Simulation summary

- ScHfRu2 in P4/mmm: AM05 DOS near E_F (about ±0.2 eV) 0.430 states/eV per atom, average Fermi velocity 6.324 10⁵ m/s
- La3Ni2B2N3 in I4/mmm, +2.4% biaxial strain in the (001) plane: PBEsol DOS near E_F (about ±0.2 eV) 0.337 states/eV per atom, energy difference ΔE with respect to the unstrained lattice 11.61 meV per atom, average in-plane stress (tensile positive) 5.589 GPa